Crystal; Space group; System; Functional; Result
AgBi3S6; P-1; +1.6% uniaxial strain along [010], other dimensions held; r2SCAN meta-GGA; "mean distance to the nearest neighbour 2.595 Å; shortest distance from S to its first shell of neighbours 2.420 Å; longest distance from S to its first shell of neighbours 3.079 Å"
LaAl₄; I4/mmm, no. 139; keeping the SrAl₄ lattice; DFT (PBEsol); "mean distance to the nearest neighbour 2.774 Å; mean distance from the La site to its 16 nearest neighbours 3.468 Å"
MnAu₅; P6̄2m, no. 189; +2.25% shear deformation between [0001] and [11̄00]; r2SCAN meta-GGA; "mean distance to the nearest neighbour 2.853 Å; shortest distance from Mn to its first shell of neighbours 2.862 Å; longest distance from Mn to its first shell of neighbours 2.928 Å"
Hf₂MnAu; P4/mmm, no. 123; keeping the Hf₂MoAu lattice; r2SCAN meta-GGA; "mean distance to the nearest neighbour 2.864 Å; mean distance from the Mn site to its 8 nearest neighbours 2.827 Å"